Computed values

crystal & system & functional & remark & result \\
\hline
intergranular diffusion of Pt along the Σ5 (210)[001] symmetrical tilt boundary in fcc Rh & - & RPBE & the same calculation in r2SCAN missed its lab check & activation energy including any defect formation (along [001]) 2.14 eV; activation energy including any defect formation (along [1-20]) 2.35 eV; activation energy in the easiest direction minus the bulk's -1.21 eV; activation energy in the easiest direction minus the bulk's, plus the segregation energy -1.46 eV \\
Nb transport along the (11$\bar{2}$1)/[1$\bar{1}$00] symmetric tilt grain boundary in hexagonal close-packed Ru & - & PBEsol & the same calculation in r2SCAN missed its lab check & activation energy including any defect formation (along [1-100]) 3.43 eV; activation energy including any defect formation (along [11-2-6]) 3.43 eV; activation energy in the easiest direction minus the bulk's -1.90 eV; activation energy in the easiest direction minus the bulk's, plus the segregation energy -2.26 eV \\
Th diffusion along the coincidence interface between Ir (111) and the Ta-terminated (0001) face of WC-type TaN & near-coincidence 16:13 cell, rotated through 13.9°, TaN layer under 2.7% and 2.7% in-plane strain & RPBE & the same calculation in r2SCAN missed its lab check; an idealized interface & activation energy including any defect formation (along [-101]) 2.51 eV; activation energy including any defect formation (along [1-21]) 2.51 eV; activation energy in the easiest direction minus the bulk's -0.35 eV; activation energy in the easiest direction minus the bulk's, plus the segregation energy -0.98 eV \\
bulk diffusion of Au in Ir & - & r2SCAN & this method missed its lab check & activation energy including any defect formation 3.96 eV \\